DFT results

HSE gives Bi2CoPtO8 in Cmmm, No. 65 a largest unsigned sphere-projected magnetic moment among cobalt sites of 2.54 μB.